Within anisotropic Eliashberg theory in r²SCAN, AlTi3Nb2N3 (#123) (spin-orbit: if heavy) is found to have a Tc (anisotropic Eliashberg, r2SCAN, any SOC correction included) of 5.0 K.
Zr2Nb2Zn (#139) (spin-orbit: if heavy) was studied in anisotropic Eliashberg theory in r²SCAN, where its Tc (anisotropic Eliashberg, r2SCAN, any SOC correction included) equals 10.3 K.
Within anisotropic Eliashberg theory in r²SCAN, Li2PdCuH6 (#225) (spin-orbit: if heavy) is found to have a Tc (anisotropic Eliashberg, r2SCAN, any SOC correction included) of 29.6 K.
RhCu3Be4 (#229) (spin-orbit: if heavy) was studied in anisotropic Eliashberg theory in r²SCAN, where its Tc (anisotropic Eliashberg, r2SCAN, any SOC correction included) equals 3.2 K.
Within anisotropic Eliashberg theory in r²SCAN, LaRhSi (#198) (spin-orbit: if heavy) is found to have a Tc (anisotropic Eliashberg, r2SCAN, any SOC correction included) of 0.0 K.
Within anisotropic Eliashberg theory in r²SCAN, LaRh2B2 (#70) (spin-orbit: if heavy) is found to have a Tc (anisotropic Eliashberg, r2SCAN, any SOC correction included) of 1.0 K.
LiSc2O3 (#65) was studied in anisotropic Eliashberg theory in r²SCAN, where its Tc (anisotropic Eliashberg, r2SCAN, any SOC correction included) equals 4.8 K.
TiNb2C3 (#164) (spin-orbit: if heavy) was studied in anisotropic Eliashberg theory in r²SCAN, where its Tc (anisotropic Eliashberg, r2SCAN, any SOC correction included) equals 9.5 K.
Within anisotropic Eliashberg theory in r²SCAN, Mg2Ti6Zn (#139) (spin-orbit: if heavy) is found to have a Tc (anisotropic Eliashberg, r2SCAN, any SOC correction included) of 5.5 K.
MgAl3 (R-3m) (spin-orbit: if heavy) was studied in anisotropic Eliashberg theory in r²SCAN, where its Tc (anisotropic Eliashberg, r2SCAN, any SOC correction included) equals 0.7 K.
Tc4C (#166) (spin-orbit: if heavy) was studied in anisotropic Eliashberg theory in r²SCAN, where its Tc (anisotropic Eliashberg, r2SCAN, any SOC correction included) equals 6.2 K.
Within anisotropic Eliashberg theory in r²SCAN, LaB2C2 (#127) (spin-orbit: if heavy) is found to have a Tc (anisotropic Eliashberg, r2SCAN, any SOC correction included) of 0.2 K.
In2Ti9N8 (P-3m1) (spin-orbit: if heavy) was studied in anisotropic Eliashberg theory in r²SCAN, where its Tc (anisotropic Eliashberg, r2SCAN, any SOC correction included) equals 8.6 K.
Mg6GaSi2 (#164) (spin-orbit: if heavy) was studied in anisotropic Eliashberg theory in r²SCAN, where its Tc (anisotropic Eliashberg, r2SCAN, any SOC correction included) equals 0.0 K.
Within anisotropic Eliashberg theory in r²SCAN, Mo4TcSiB2 (#140) (spin-orbit: if heavy) is found to have a Tc (anisotropic Eliashberg, r2SCAN, any SOC correction included) of 15.7 K.
Pd4Si (Cmmm) was studied in anisotropic Eliashberg theory in r²SCAN, where its Tc (anisotropic Eliashberg, r2SCAN, any SOC correction included) equals 0.0 K.
Within anisotropic Eliashberg theory in r²SCAN, Y2Tc3Si (P63/mmc) (spin-orbit: if heavy) is found to have a Tc (anisotropic Eliashberg, r2SCAN, any SOC correction included) of 1.6 K.
Ti3NbN4 (#164) was studied in anisotropic Eliashberg theory in r²SCAN, where its Tc (anisotropic Eliashberg, r2SCAN, any SOC correction included) equals 3.8 K.
Within anisotropic Eliashberg theory in r²SCAN, BaZnGe3 (I4mm) is found to have a Tc (anisotropic Eliashberg, r2SCAN, any SOC correction included) of 2.0 K.
Nb3Mo (#225) (spin-orbit: if heavy) was studied in anisotropic Eliashberg theory in r²SCAN, where its Tc (anisotropic Eliashberg, r2SCAN, any SOC correction included) equals 6.8 K.
Sc2ZrBC3 (#123) (spin-orbit: if heavy) was studied in anisotropic Eliashberg theory in r²SCAN, where its Tc (anisotropic Eliashberg, r2SCAN, any SOC correction included) equals 0.0 K.
ZrTiN2 (I41/amd) (spin-orbit: if heavy) was studied in anisotropic Eliashberg theory in r²SCAN, where its Tc (anisotropic Eliashberg, r2SCAN, any SOC correction included) equals 16.7 K.
Within anisotropic Eliashberg theory in r²SCAN, Ti5Si3 (#140) (spin-orbit: if heavy) is found to have a Tc (anisotropic Eliashberg, r2SCAN, any SOC correction included) of 0.4 K.
ScAsS (P3m1) (spin-orbit: if heavy) was studied in anisotropic Eliashberg theory in r²SCAN, where its Tc (anisotropic Eliashberg, r2SCAN, any SOC correction included) equals 2.9 K.
Within anisotropic Eliashberg theory in r²SCAN, WC-type RuB (spin-orbit: if heavy) is found to have a Tc (anisotropic Eliashberg, r2SCAN, any SOC correction included) of 0.0 K.
Within anisotropic Eliashberg theory in r²SCAN, Pd3S (#63) is found to have a Tc (anisotropic Eliashberg, r2SCAN, any SOC correction included) of 0.0 K.
Zr8N5 (#115) was studied in anisotropic Eliashberg theory in r²SCAN, where its Tc (anisotropic Eliashberg, r2SCAN, any SOC correction included) equals 0.4 K.
Within anisotropic Eliashberg theory in r²SCAN, MgNbB4 (#51) is found to have a Tc (anisotropic Eliashberg, r2SCAN, any SOC correction included) of 0.0 K.
Within anisotropic Eliashberg theory in r²SCAN, NbO (#221) is found to have a Tc (anisotropic Eliashberg, r2SCAN, any SOC correction included) of 3.2 K.
Ni3InN (#221) (spin-orbit: if heavy) was studied in anisotropic Eliashberg theory in r²SCAN, where its Tc (anisotropic Eliashberg, r2SCAN, any SOC correction included) equals 0.0 K.
trigonal BaSi2 (#164) was studied in anisotropic Eliashberg theory in r²SCAN, where its Tc (anisotropic Eliashberg, r2SCAN, any SOC correction included) equals 0.1 K.
InMo2Se4 (#166) (spin-orbit: if heavy) was studied in anisotropic Eliashberg theory in r²SCAN, where its Tc (anisotropic Eliashberg, r2SCAN, any SOC correction included) equals 5.3 K.